r2SCAN on r2SCAN+rVV10 geometries gives a free-standing (-111) film of 6 cation layers cut from monoclinic (P21/c) HfO2 (bare, doped with 1 Ta for Hf and 1 N for O per 44 Å² cell, dopants in the outermost cation layer) (remark: the same calculation in r2SCAN+rVV10 missed its lab check) a segregation energy from the film's middle (negative if favorable) of -0.446 eV per Ta.